Simulation summary

Formula, Space group, Functional, Theoretical TASK lowest direct band gap minus fundamental band gap [eV]
Mg1 S4 Sc2, Fd-3m, TASK, 0.00
Ag3ZrF7, Cm, TASK, 0.03
O13 Ti8, R-3, TASK, 0.13
zircon-type LuVO4, -, TASK, 0.00
Be1 Ge1 Li2 Se4, I-4, TASK, 0.47
O5 S1 Ti1, P2_12_12_1, TASK, 0.02
CsLiLa2S4, Cmcm, TASK, 0.03
Ca2 Nb2 O7, Cmcm, TASK, 0.03
Ge1 S4 Zn2, I-4, TASK, 0.07
Ga2SiSe, Pna21, TASK, 0.10